First-principles data

When the Cu3 Ni2 Y2(100) surface (space group C2/m) (13.2 Å film) is calculated with HISS, the N(E) within ~0.2 eV of E$_F$ is 0.327 states/eV per atom.